## PdPbSi [P213]
DFT (r2SCAN) results
magnetic moment per atom: 0.0 μB/atom

## (10-2)-oriented PtTe4 surface [No. 10]
r2SCAN+rVV10 results
work function φ: 5.0 eV

## RbTi10Nb5Tl2PbSn4 [No. 12]
DFT (r2SCAN) results
volume: 21 Å3/atom

## Ba3Hf2O7 [No. 139]
DFT (r2SCAN) results
⟨γ⟩_Wulff: 0.87 J/m^2
largest {hkl} Wulff area fraction: 47 %
equilibrium crystal shape (ECS) flatness: 1.79
elongation ratio of the Wulff shape: 1
sphericity (Wulff construction): 0.83
formation energy at a particle size of 5 nm: -3.396 eV/atom